Crystal & System & Theory & Result \\
\hline
free pair of neutral strontium and technetium atoms & most stable electronic state found within the spin-unrestricted approach & scalar-relativistic r2SCAN & expectation value of S² (2.2 Å apart) 4.05; expectation value of S² (2.4 Å apart) 4.18 \\
free pair of neutral boron and chromium atoms & most stable electronic state found within the spin-unrestricted approach & scalar-relativistic r2SCAN & expectation value of S² (0.8 Å apart) 3.78; expectation value of S² (0.9 Å apart) 3.79; expectation value of S² (1 Å apart) 3.79; expectation value of S² (1.1 Å apart) 3.80; expectation value of S² (1.2 Å apart) 3.81; expectation value of S² (1.3 Å apart) 3.82 \\
an isolated pair of neutral Ar and Ga atoms & lowest electronic state found, spin-unrestricted & scalar-relativistic r2SCAN & expectation value of S² (0.5 Å apart) 0.76; expectation value of S² (0.6 Å apart) 0.77; expectation value of S² (0.7 Å apart) 0.76; expectation value of S² (0.8 Å apart) 0.76; expectation value of S² (0.9 Å apart) 0.76; expectation value of S² (1 Å apart) 0.76 \\
an isolated pair of neutral Ru and Xe atoms & lowest electronic state found, spin-unrestricted & scalar-relativistic r2SCAN & expectation value of S² (0.8 Å apart) 0.00; expectation value of S² (0.9 Å apart) 0.00; expectation value of S² (1 Å apart) 0.00; expectation value of S² (1.1 Å apart) 0.00; expectation value of S² (1.2 Å apart) 0.00; expectation value of S² (1.3 Å apart) 2.01 \\
an isolated pair of neutral Zn and Sb atoms & lowest electronic state found, spin-unrestricted & scalar-relativistic r2SCAN & expectation value of S² (2.2 Å apart) 0.76; expectation value of S² (2.4 Å apart) 3.76; expectation value of S² (2.6 Å apart) 3.77 \\
free pair of neutral helium and fluorine atoms & most stable electronic state found within the spin-unrestricted approach & scalar-relativistic r2SCAN & expectation value of S² (2 Å apart) 0.75; expectation value of S² (2.2 Å apart) 0.75 \\
an isolated pair of neutral Cl and Ca atoms & lowest electronic state found, spin-unrestricted & scalar-relativistic r2SCAN & expectation value of S² (1.6 Å apart) 0.75; expectation value of S² (1.8 Å apart) 0.75; expectation value of S² (2 Å apart) 0.75 \\
an isolated pair of neutral Na and Mg atoms & lowest electronic state found, spin-unrestricted & scalar-relativistic r2SCAN & expectation value of S² (1.4 Å apart) 0.78; expectation value of S² (1.5 Å apart) 0.78; expectation value of S² (1.6 Å apart) 0.78; expectation value of S² (1.8 Å apart) 0.77; expectation value of S² (2 Å apart) 0.77; expectation value of S² (2.2 Å apart) 0.77 \\
free pair of neutral niobium and indium atoms & most stable electronic state found within the spin-unrestricted approach & scalar-relativistic r2SCAN & expectation value of S² (0.35 Å apart) 6.01; expectation value of S² (0.4 Å apart) 1.00; expectation value of S² (0.45 Å apart) 1.46; expectation value of S² (0.5 Å apart) 12.02; expectation value of S² (0.6 Å apart) 2.04; expectation value of S² (0.7 Å apart) 2.02 \\
free pair of neutral lithium and zinc atoms & most stable electronic state found within the spin-unrestricted approach & scalar-relativistic r2SCAN & expectation value of S² (0.3 Å apart) 3.75; expectation value of S² (0.35 Å apart) 3.75; expectation value of S² (0.4 Å apart) 3.75; expectation value of S² (0.45 Å apart) 3.75; expectation value of S² (0.5 Å apart) 3.75; expectation value of S² (0.6 Å apart) 0.76 \\
an isolated pair of neutral Cr and Te atoms & lowest electronic state found, spin-unrestricted & scalar-relativistic r2SCAN & expectation value of S² (0.7 Å apart) 2.02; expectation value of S² (0.8 Å apart) 2.01; expectation value of S² (0.9 Å apart) 2.00; expectation value of S² (1 Å apart) 2.01; expectation value of S² (1.1 Å apart) 6.01; expectation value of S² (1.2 Å apart) 6.01 \\
free pair of neutral nickel and rubidium atoms & most stable electronic state found within the spin-unrestricted approach & scalar-relativistic r2SCAN & expectation value of S² (1.2 Å apart) 0.75; expectation value of S² (1.3 Å apart) 0.75; expectation value of S² (1.4 Å apart) 0.75; expectation value of S² (1.5 Å apart) 0.75; expectation value of S² (1.6 Å apart) 0.76; expectation value of S² (1.8 Å apart) 0.76 \\
free pair of neutral phosphorus and technetium atoms & most stable electronic state found within the spin-unrestricted approach & scalar-relativistic r2SCAN & expectation value of S² (1.1 Å apart) 0.00; expectation value of S² (1.2 Å apart) 0.00; expectation value of S² (1.3 Å apart) 2.01; expectation value of S² (1.4 Å apart) 2.01; expectation value of S² (1.5 Å apart) 2.01; expectation value of S² (1.6 Å apart) 2.01 \\
free pair of neutral zinc and tin atoms & most stable electronic state found within the spin-unrestricted approach & scalar-relativistic r2SCAN & expectation value of S² (0.3 Å apart) 2.01; expectation value of S² (0.35 Å apart) 1.00; expectation value of S² (0.4 Å apart) 0.00; expectation value of S² (0.45 Å apart) 0.00; expectation value of S² (0.5 Å apart) 0.00; expectation value of S² (0.6 Å apart) 0.00 \\
free pair of neutral gallium and tantalum atoms & most stable electronic state found within the spin-unrestricted approach & scalar-relativistic r2SCAN & expectation value of S² (0.8 Å apart) 2.01; expectation value of S² (0.9 Å apart) 2.02; expectation value of S² (1 Å apart) 2.03; expectation value of S² (1.1 Å apart) 2.04; expectation value of S² (1.2 Å apart) 2.04; expectation value of S² (1.3 Å apart) 2.02 \\
free pair of neutral argon and iron atoms & most stable electronic state found within the spin-unrestricted approach & scalar-relativistic r2SCAN & expectation value of S² (3 Å apart) 6.02 \\
an isolated pair of neutral Li and Br atoms & lowest electronic state found, spin-unrestricted & scalar-relativistic r2SCAN & expectation value of S² (1.4 Å apart) 0.00; expectation value of S² (1.5 Å apart) 0.00; expectation value of S² (1.6 Å apart) 0.00; expectation value of S² (1.8 Å apart) 0.00 \\
free pair of neutral carbon and cobalt atoms & most stable electronic state found within the spin-unrestricted approach & scalar-relativistic r2SCAN & expectation value of S² (0.35 Å apart) 3.75; expectation value of S² (0.4 Å apart) 3.75; expectation value of S² (0.45 Å apart) 3.75; expectation value of S² (0.5 Å apart) 3.75; expectation value of S² (0.6 Å apart) 0.75; expectation value of S² (0.7 Å apart) 0.75 \\
free pair of neutral selenium and xenon atoms & most stable electronic state found within the spin-unrestricted approach & scalar-relativistic r2SCAN & expectation value of S² (3.5 Å apart) 2.01 \\
an isolated pair of neutral O and Rb atoms & lowest electronic state found, spin-unrestricted & scalar-relativistic r2SCAN & expectation value of S² (1 Å apart) 0.75; expectation value of S² (1.1 Å apart) 0.75; expectation value of S² (1.2 Å apart) 0.75; expectation value of S² (1.3 Å apart) 0.75; expectation value of S² (1.4 Å apart) 0.75; expectation value of S² (1.5 Å apart) 0.75 \\
free pair of neutral calcium and molybdenum atoms & most stable electronic state found within the spin-unrestricted approach & scalar-relativistic r2SCAN & expectation value of S² (0.6 Å apart) 0.00; expectation value of S² (0.7 Å apart) 0.00; expectation value of S² (0.8 Å apart) 0.00; expectation value of S² (0.9 Å apart) 0.00; expectation value of S² (1 Å apart) 2.01; expectation value of S² (1.1 Å apart) 2.00 \\
free pair of neutral fluorine and selenium atoms & most stable electronic state found within the spin-unrestricted approach & scalar-relativistic r2SCAN & expectation value of S² (0.45 Å apart) 0.76; expectation value of S² (0.5 Å apart) 0.76; expectation value of S² (0.6 Å apart) 0.75; expectation value of S² (0.7 Å apart) 0.76; expectation value of S² (0.8 Å apart) 0.76; expectation value of S² (0.9 Å apart) 0.76 \\
an isolated pair of neutral Mo and Ba atoms & lowest electronic state found, spin-unrestricted & scalar-relativistic r2SCAN & expectation value of S² (0.8 Å apart) 0.00; expectation value of S² (0.9 Å apart) 0.00; expectation value of S² (1 Å apart) 0.00; expectation value of S² (1.1 Å apart) 0.00; expectation value of S² (1.2 Å apart) 2.01; expectation value of S² (1.3 Å apart) 2.01 \\
free pair of neutral cadmium and osmium atoms & most stable electronic state found within the spin-unrestricted approach & scalar-relativistic r2SCAN & expectation value of S² (1.5 Å apart) 0.65; expectation value of S² (1.6 Å apart) 2.03; expectation value of S² (1.8 Å apart) 2.02; expectation value of S² (2 Å apart) 6.05; expectation value of S² (2.2 Å apart) 6.06; expectation value of S² (2.4 Å apart) 6.06 \\